DFT results

Crystal, Symmetry, Method, Bulk modulus [GPa]
γ′-Ni2Fe2N, -, MACE-MPA-0 (machine-learned potential), 179
Cd5HgS5Se, P31m, Stillinger-Weber (force field), 61